Relaxed structures from a DFT study of Ge on Si's site at the C core of the Lomer edge dislocation in SiC (F-43m)

They can include metastable forms and reference structures, such as a clean host or a free molecule. Learned potentials proposed many of the starting structures, and made any amorphous part.

The defect in the dipole's cell (C280GeSi279), relaxed in r2SCAN:
560
Lattice="15.3561 -15.482 -1.5404 15.3562 15.482 1.5401 0 0 12.3218" pbc="T T T"
Si 15.314 -13.82 0
C 13.916 -12.651 0
C 16.969 -12.724 0
Si 15.747 -9.396 0
Si 18.829 -9.441 0.001
Si 12.737 -9.318 0.001
Si 9.727 -9.205 0.001
C 20.432 -8.352 0.001
C 14.276 -8.264 0
C 17.314 -8.304 0
C 8.186 -8.194 0.001
C 11.27 -8.207 0
Si 6.649 -5.162 0
Si 9.725 -5.162 0
Si 12.734 -5.072 0
Si 15.731 -4.989 0
Si 18.82 -4.948 0
Si 21.966 -4.88 0
Si 25.119 -4.884 0.003
C 8.187 -4.177 0
C 5.178 -4.059 0
C 11.196 -4.059 0
C 14.163 -3.906 0
C 17.214 -3.86 0
C 20.339 -3.791 0
C 26.743 -3.799 0.005
C 23.543 -3.694 0
Si 7.038 -1.04 0
Si 9.337 -1.04 0.001
Si 4.177 -0.678 0
Si 12.197 -0.678 0
Si 1.125 -0.583 0
Si 15.249 -0.583 0
Si 18.355 -0.516 0
Si 28.73 -0.52 0.014
Si 21.55 -0.364 0
Si 25.537 -0.364 0
C 15.067 -14.906 1.54
Si 14.074 -11.563 1.54
Si 17.123 -11.631 1.54
C 18.76 -10.56 1.54
C 15.664 -10.489 1.54
C 12.677 -10.373 1.54
Si 8.186 -7.182 1.54
Si 11.272 -7.186 1.54
Si 14.287 -7.195 1.54
Si 17.325 -7.192 1.54
Si 20.435 -7.203 1.54
Si 23.543 -7.21 1.541
C 6.64 -6.176 1.54
C 9.734 -6.176 1.54
C 12.777 -6.118 1.541
C 15.787 -6.082 1.54
C 18.867 -6.074 1.54
C 21.988 -6.036 1.54
Si 8.187 -3.175 1.54
Si 5.25 -3.017 1.54
Si 11.124 -3.017 1.541
Si 14.04 -2.822 1.54
Si 17.096 -2.759 1.54
Si 20.256 -2.666 1.54
Si 26.83 -2.67 1.542
Si 23.543 -2.538 1.54
C 6.771 -2.049 1.54
C 9.603 -2.049 1.541
C 3.929 -1.759 1.54
C 12.445 -1.759 1.54
C 15.464 -1.671 1.54
C 18.559 -1.612 1.54
C 28.528 -1.615 1.548
C 21.771 -1.48 1.54
C 25.317 -1.481 1.541
Si 6.235 1.435 1.54
Si 10.14 1.434 1.54
Si 3.048 1.598 1.541
Si 13.327 1.597 1.54
Si 16.417 1.661 1.54
Si 19.438 1.758 1.54
Si 27.649 1.76 1.54
Si 22.255 2.086 1.54
Si 24.833 2.086 1.54
C 8.187 2.409 1.54
C 4.78 2.655 1.54
C 11.595 2.654 1.54
C 14.762 2.756 1.54
C 17.815 2.829 1.54
C 20.701 3.048 1.54
C 26.386 3.049 1.54
C 23.544 3.322 1.54
Si 6.622 5.945 1.541
Si 9.753 5.944 1.54
Si 12.903 6.038 1.54
Si 15.984 6.083 1.54
Si 18.994 6.162 1.54
Si 22.002 6.275 1.541
C 8.187 7.11 1.54
C 11.299 7.127 1.54
C 14.418 7.175 1.54
C 17.455 7.216 1.54
C 20.461 7.274 1.54
Si 18.997 10.409 1.54
Si 12.91 10.529 1.543
Si 16.002 10.487 1.544
C 14.52 11.611 1.547
C 17.567 11.574 1.541
Si 15.314 -13.82 3.08
C 13.916 -12.651 3.08
C 16.969 -12.724 3.081
Si 15.747 -9.396 3.08
Si 18.829 -9.441 3.08
Si 12.737 -9.318 3.08
Si 9.728 -9.205 3.08
C 20.432 -8.352 3.08
C 14.276 -8.264 3.08
C 17.314 -8.304 3.08
C 8.186 -8.194 3.08
C 11.27 -8.207 3.08
Si 6.649 -5.162 3.081
Si 9.725 -5.162 3.081
Si 12.734 -5.072 3.081
Si 15.731 -4.989 3.081
Si 18.82 -4.948 3.081
Si 21.966 -4.88 3.081
Si 25.12 -4.883 3.081
C 8.187 -4.177 3.081
C 5.178 -4.059 3.081
C 11.196 -4.059 3.081
C 14.163 -3.906 3.081
C 17.214 -3.86 3.081
C 20.339 -3.791 3.081
C 26.747 -3.795 3.081
C 23.543 -3.694 3.081
Si 7.037 -1.04 3.08
Si 9.336 -1.04 3.081
Si 4.177 -0.678 3.081
Si 12.197 -0.678 3.081
Si 1.125 -0.584 3.081
Si 15.249 -0.583 3.081
Si 18.355 -0.516 3.081
Si 28.732 -0.517 3.08
Si 21.55 -0.364 3.081
Si 25.538 -0.364 3.08
C 5.897 0.377 3.08
C 10.477 0.376 3.081
C 2.799 0.515 3.081
C 13.576 0.514 3.081
C 16.664 0.575 3.081
C 19.761 0.673 3.081
C 27.327 0.674 3.08
C 22.725 1.069 3.081
C 24.362 1.069 3.08
Si 8.187 3.576 3.081
Si 4.907 3.761 3.081
Si 11.467 3.76 3.081
Si 14.608 3.849 3.081
Si 17.658 3.917 3.081
Si 20.609 4.099 3.08
Si 26.478 4.101 3.08
Si 23.544 4.288 3.081
C 6.596 4.783 3.08
C 9.778 4.782 3.08
C 12.971 4.919 3.08
C 16.067 4.991 3.081
C 19.054 5.106 3.08
C 22.013 5.269 3.081
C 25.073 5.27 3.08
Si 11.296 8.275 3.081
Si 14.407 8.286 3.081
Si 17.446 8.283 3.081
Si 20.459 8.295 3.081
C 9.741 9.442 3.082
C 12.864 9.403 3.082
C 15.946 9.394 3.082
C 18.954 9.363 3.081
Si 14.635 12.72 3.083
Si 17.69 12.659 3.081
C 16.266 13.811 3.081
C 15.067 -14.905 4.622
Si 14.073 -11.563 4.62
Si 17.127 -11.627 4.618
C 18.763 -10.558 4.619
C 15.665 -10.489 4.62
C 12.677 -10.373 4.62
Si 8.187 -7.183 4.621
Si 11.272 -7.187 4.621
Si 14.287 -7.196 4.621
Si 17.325 -7.192 4.621
Si 20.435 -7.203 4.621
Si 23.543 -7.21 4.62
C 6.64 -6.176 4.621
C 9.734 -6.176 4.621
C 12.777 -6.118 4.621
C 15.787 -6.082 4.621
C 18.867 -6.075 4.621
C 21.988 -6.036 4.621
Si 8.187 -3.175 4.621
Si 5.25 -3.017 4.621
Si 11.124 -3.017 4.621
Si 14.04 -2.822 4.621
Si 17.096 -2.759 4.621
Si 20.256 -2.666 4.621
Si 26.83 -2.67 4.619
Si 23.543 -2.538 4.621
C 6.771 -2.049 4.621
C 9.603 -2.049 4.621
C 3.929 -1.759 4.621
C 12.445 -1.759 4.621
C 15.464 -1.671 4.621
C 18.559 -1.612 4.621
C 28.527 -1.615 4.613
C 21.771 -1.48 4.621
C 25.316 -1.481 4.62
Si 6.235 1.435 4.621
Si 10.14 1.434 4.621
Si 3.048 1.598 4.621
Si 13.327 1.597 4.621
Si 16.417 1.661 4.621
Si 19.438 1.758 4.621
Si 27.649 1.76 4.62
Si 22.255 2.085 4.621
Si 24.833 2.086 4.621
C 8.187 2.409 4.621
C 4.78 2.655 4.621
C 11.595 2.654 4.621
C 14.762 2.756 4.621
C 17.815 2.829 4.621
C 20.701 3.048 4.621
C 26.386 3.05 4.62
C 23.544 3.323 4.621
Si 6.622 5.945 4.621
Si 9.753 5.943 4.621
Si 12.903 6.037 4.621
Si 15.984 6.083 4.621
Si 18.995 6.161 4.621
Si 22.002 6.275 4.621
C 8.187 7.109 4.621
C 11.299 7.126 4.621
C 14.418 7.174 4.621
C 17.456 7.214 4.621
C 20.461 7.274 4.621
Si 18.996 10.409 4.621
Si 12.911 10.53 4.621
Si 16.001 10.489 4.621
C 14.517 11.617 4.621
C 17.567 11.574 4.621
Si 28.729 -0.52 6.147
Si 15.329 -13.804 6.153
C 13.916 -12.652 6.161
C 16.978 -12.716 6.157
Si 15.747 -9.397 6.161
Si 18.829 -9.441 6.161
Si 12.737 -9.319 6.161
Si 9.728 -9.206 6.161
C 20.432 -8.352 6.161
C 14.276 -8.264 6.161
C 17.314 -8.304 6.161
C 8.186 -8.194 6.161
C 11.27 -8.207 6.161
Si 6.649 -5.162 6.161
Si 9.725 -5.162 6.161
Si 12.734 -5.072 6.161
Si 15.731 -4.989 6.161
Si 18.82 -4.948 6.161
Si 21.966 -4.88 6.161
Si 25.119 -4.885 6.158
C 8.187 -4.177 6.161
C 5.178 -4.059 6.161
C 11.196 -4.059 6.161
C 14.163 -3.907 6.161
C 17.214 -3.86 6.161
C 20.339 -3.791 6.161
C 26.743 -3.799 6.156
C 23.543 -3.694 6.161
Si 7.038 -1.04 6.161
Si 9.337 -1.04 6.161
Si 4.177 -0.678 6.161
Si 12.197 -0.678 6.161
Si 1.125 -0.583 6.162
Si 15.249 -0.583 6.161
Si 18.355 -0.516 6.161
Si 21.55 -0.364 6.161
Si 25.537 -0.365 6.161
C 5.898 0.377 6.161
C 10.477 0.376 6.161
C 2.8 0.516 6.162
C 13.576 0.514 6.161
C 16.664 0.576 6.161
C 19.761 0.673 6.161
C 27.327 0.674 6.161
C 22.725 1.069 6.161
C 24.362 1.07 6.161
Si 8.188 3.577 6.161
Si 4.909 3.762 6.16
Si 11.467 3.76 6.161
Si 14.608 3.849 6.161
Si 17.658 3.917 6.161
Si 20.609 4.1 6.161
Si 26.476 4.105 6.159
Si 23.543 4.288 6.161
C 6.597 4.783 6.161
C 9.778 4.782 6.161
C 12.971 4.919 6.161
C 16.067 4.991 6.161
C 19.054 5.107 6.161
C 22.013 5.27 6.161
C 25.072 5.272 6.159
Si 11.296 8.275 6.161
Si 14.407 8.286 6.161
Si 17.446 8.283 6.16
Si 20.459 8.295 6.161
C 9.741 9.442 6.16
C 12.864 9.403 6.16
C 15.946 9.394 6.159
C 18.954 9.363 6.161
Si 14.635 12.72 6.159
Si 17.69 12.659 6.161
C 16.266 13.811 6.161
C 28.518 -1.653 7.644
C 15.139 -14.861 7.702
Si 14.074 -11.564 7.701
Si 17.127 -11.628 7.701
C 18.763 -10.558 7.701
C 15.665 -10.489 7.701
C 12.677 -10.373 7.701
Si 8.187 -7.183 7.701
Si 11.272 -7.187 7.701
Si 14.287 -7.196 7.701
Si 17.325 -7.192 7.701
Si 20.435 -7.203 7.701
Si 23.543 -7.209 7.701
C 6.64 -6.176 7.701
C 9.734 -6.176 7.701
C 12.777 -6.118 7.701
C 15.787 -6.082 7.701
C 18.867 -6.075 7.701
C 21.988 -6.036 7.701
Si 8.187 -3.175 7.701
Si 5.25 -3.018 7.701
Si 11.124 -3.017 7.701
Si 14.04 -2.822 7.701
Si 17.096 -2.759 7.701
Si 20.256 -2.666 7.701
Si 26.825 -2.677 7.692
Si 23.543 -2.538 7.701
C 6.771 -2.05 7.701
C 9.603 -2.05 7.701
C 3.93 -1.759 7.702
C 12.445 -1.759 7.701
C 15.464 -1.671 7.701
C 18.558 -1.612 7.701
C 21.77 -1.48 7.701
C 25.315 -1.481 7.701
Si 6.239 1.436 7.701
Si 10.14 1.434 7.701
Si 3.054 1.601 7.7
Si 13.327 1.597 7.701
Si 16.417 1.661 7.701
Si 19.438 1.758 7.701
Si 27.641 1.767 7.698
Si 22.253 2.087 7.701
Si 24.831 2.088 7.702
C 8.188 2.409 7.701
C 4.784 2.656 7.701
C 11.595 2.654 7.702
C 14.762 2.756 7.702
C 17.814 2.829 7.701
C 20.699 3.048 7.701
C 26.382 3.057 7.697
C 23.542 3.324 7.701
Si 6.622 5.945 7.701
Si 9.753 5.944 7.701
Si 12.903 6.038 7.701
Si 15.984 6.083 7.702
Si 18.994 6.161 7.701
Si 22.002 6.275 7.701
C 8.187 7.11 7.701
C 11.299 7.127 7.701
C 14.418 7.175 7.702
C 17.455 7.216 7.702
C 20.46 7.274 7.701
Si 18.997 10.409 7.701
Si 12.91 10.529 7.699
Si 16.002 10.487 7.698
C 14.52 11.611 7.695
C 17.567 11.574 7.701
C 13.915 -12.653 9.241
C 16.977 -12.717 9.246
Si 15.747 -9.396 9.242
Si 18.829 -9.441 9.242
Si 12.737 -9.319 9.242
Si 9.728 -9.206 9.242
C 20.433 -8.352 9.242
C 14.276 -8.264 9.242
C 17.314 -8.304 9.241
C 8.186 -8.194 9.242
C 11.27 -8.207 9.242
Si 6.649 -5.162 9.242
Si 9.725 -5.162 9.242
Si 12.734 -5.072 9.241
Si 15.731 -4.989 9.241
Si 18.82 -4.948 9.241
Si 21.966 -4.88 9.241
Si 25.12 -4.881 9.241
C 8.187 -4.177 9.242
C 5.178 -4.059 9.242
C 11.196 -4.059 9.242
C 14.163 -3.907 9.241
C 17.214 -3.86 9.241
C 20.339 -3.791 9.241
C 26.747 -3.792 9.241
C 23.543 -3.693 9.241
Si 7.041 -1.041 9.241
Si 9.338 -1.041 9.242
Si 4.186 -0.677 9.242
Si 12.197 -0.678 9.242
Si 1.149 -0.58 9.242
Si 15.249 -0.583 9.242
Si 18.354 -0.516 9.241
Ge 28.758 -0.516 9.241
Si 21.548 -0.363 9.242
Si 25.53 -0.36 9.241
C 5.904 0.377 9.241
C 10.477 0.376 9.242
C 2.814 0.518 9.242
C 13.576 0.514 9.242
C 16.663 0.576 9.242
C 19.759 0.673 9.242
C 27.279 0.709 9.241
C 22.719 1.072 9.241
C 24.353 1.07 9.242
Si 8.188 3.577 9.242
Si 4.91 3.762 9.242
Si 11.467 3.76 9.242
Si 14.608 3.849 9.242
Si 17.657 3.917 9.242
Si 20.608 4.1 9.242
Si 26.477 4.103 9.241
Si 23.542 4.288 9.242
C 6.597 4.784 9.242
C 9.779 4.782 9.242
C 12.971 4.92 9.242
C 16.067 4.991 9.242
C 19.053 5.107 9.242
C 22.012 5.27 9.242
C 25.072 5.271 9.241
Si 11.296 8.276 9.242
Si 14.406 8.287 9.242
Si 17.444 8.284 9.242
Si 20.459 8.295 9.242
C 9.742 9.444 9.241
C 12.864 9.405 9.241
C 15.944 9.398 9.241
C 18.954 9.363 9.242
Si 14.637 12.711 9.231
Si 17.69 12.66 9.241
C 16.265 13.812 9.243
Si 15.329 -13.805 9.25
C 15.067 -14.905 10.781
Si 14.072 -11.563 10.782
Si 17.127 -11.627 10.785
C 18.763 -10.558 10.783
C 15.665 -10.489 10.782
C 12.677 -10.372 10.782
Si 8.187 -7.183 10.782
Si 11.272 -7.186 10.782
Si 14.287 -7.196 10.782
Si 17.325 -7.192 10.782
Si 20.435 -7.203 10.782
Si 23.543 -7.209 10.782
C 6.64 -6.176 10.782
C 9.734 -6.176 10.782
C 12.777 -6.118 10.782
C 15.787 -6.082 10.782
C 18.867 -6.075 10.782
C 21.988 -6.036 10.782
Si 8.187 -3.175 10.782
Si 5.25 -3.017 10.782
Si 11.124 -3.017 10.782
Si 14.04 -2.822 10.782
Si 17.096 -2.759 10.782
Si 20.256 -2.666 10.782
Si 26.825 -2.677 10.79
Si 23.543 -2.538 10.782
C 6.771 -2.05 10.782
C 9.604 -2.05 10.782
C 3.93 -1.759 10.782
C 12.445 -1.759 10.782
C 15.464 -1.671 10.782
C 28.519 -1.654 10.838
C 18.558 -1.612 10.782
C 21.77 -1.48 10.782
C 25.316 -1.481 10.782
Si 6.238 1.436 10.782
Si 10.14 1.434 10.782
Si 3.054 1.6 10.783
Si 13.327 1.597 10.782
Si 16.417 1.661 10.782
Si 19.437 1.758 10.782
Si 27.64 1.766 10.785
Si 22.252 2.087 10.782
Si 24.83 2.087 10.782
C 8.188 2.409 10.782
C 4.783 2.656 10.782
C 11.595 2.654 10.782
C 14.762 2.756 10.782
C 17.814 2.829 10.782
C 20.699 3.049 10.782
C 26.381 3.057 10.786
C 23.541 3.324 10.782
Si 6.622 5.945 10.782
Si 9.753 5.944 10.782
Si 12.903 6.038 10.782
Si 15.984 6.084 10.782
Si 18.994 6.162 10.782
Si 22.002 6.275 10.782
C 8.187 7.11 10.782
C 11.299 7.127 10.782
C 14.417 7.176 10.782
C 17.455 7.216 10.782
C 20.46 7.274 10.782
Si 18.996 10.409 10.782
Si 12.91 10.532 10.782
Si 16 10.492 10.782
C 14.515 11.621 10.782
C 17.567 11.575 10.782
C 5.898 0.377 12.322
C 10.477 0.376 12.322
C 2.799 0.515 12.322
C 13.576 0.514 12.322
C 16.664 0.576 12.322
C 19.76 0.673 12.322
C 27.327 0.673 12.322
C 22.725 1.069 12.322
C 24.362 1.069 12.322
Si 8.188 3.577 12.322
Si 4.909 3.762 12.323
Si 11.467 3.76 12.322
Si 14.608 3.849 12.322
Si 17.657 3.917 12.322
Si 20.608 4.1 12.322
Si 26.476 4.105 12.324
Si 23.543 4.288 12.322
C 6.597 4.783 12.322
C 9.779 4.782 12.322
C 12.971 4.92 12.322
C 16.067 4.991 12.322
C 19.054 5.107 12.322
C 22.013 5.27 12.322
C 25.071 5.273 12.323
Si 11.296 8.276 12.322
Si 14.406 8.287 12.322
Si 17.445 8.284 12.322
Si 20.459 8.295 12.322
C 9.742 9.444 12.322
C 12.864 9.405 12.322
C 15.944 9.398 12.322
C 18.953 9.363 12.322
Si 14.638 12.71 12.332
Si 17.69 12.66 12.322
C 16.265 13.812 12.321
